Simulation summary

Formula & Symmetry & System & Theory & Remark & Result \\
\hline
hafnium silicate & #141 & F$_\text{O}$–B$_\text{Si}$ complex, charge +1, spin 1/2, about Cs symmetry, nucleus: Hf with 8 O at 2.04 to 2.38 Å, 2.38 Å from the atom with the most spin & hybrid DFT (HSE06) & the isotropic part lacks core polarization & A$_{iso}$(¹⁷⁷Hf) -8.02 MHz; axial part (A∥ − A$_{iso}$)/2 of the ¹⁷⁷Hf hyperfine tensor -0.53 MHz \\
Ga dangling bond back-bonded to three N atoms near the interface of SiO$_2$ on the polar faces of Al$_{0.25}$Ga$_{0.75}$N & - & 0.6 Å into the Al0.25Ga0.75N from interface 1, the metal face, (0001), of Al0.25Ga0.75N against SiO2, total charge 0, reaction: Ga• + HF → Ga-F + H & DFT (r2SCAN) & one path at one site in one model; not checked against measurements & total-energy change from separated reactants to separated products 0.50 eV \\